formula, symmetry, system, functional, remark, incompressibility [GPa]
LuGeSi, Cmcm, -, r2SCAN, -, 84
InGa5P6, Pmm2, -, PBEsol, -, 82
MgCo2Zn3Si2, P3m1, -, PET-OMat-S (machine-learned potential), -, 112
Cu2Ga2Sn, P-3m1, -, HSE06, -, 73
ScAgZn2, Fm-3m, -, LDA, -, 116
BaMgAg2Nb2O8, P-3, on the lattice of BaMgAg2As2O8, r2SCAN, -, 123
MoPdTe4, P2_1/c, -, SevenNet-0 (machine-learned potential), -, 66
Cr2RhPt, Cmmm, -, MACE-MPA-0 (machine-learned potential), not the ground state, 174